Computed values

Crystal  Space group  Method  Enthalpy of formation [eV atom⁻¹]
Ca2FeCuAs2  P-6m2  r²SCAN  -0.74
Zr2WN4  Pmmn  r²SCAN  -1.32
SrRuO5  P6422  r²SCAN+U  -1.43
InTiWN2  Cmcm  r²SCAN  -0.91
AgCuSb2Te2S2  Pm  vdW-DF3-opt2  -0.14
Zn3ZrO5  Pc  r²SCAN  -2.31
Ni3Ga2Ge  Pnma  r²SCAN  -0.27
SrNbWO6  Amm2  r²SCAN  -2.82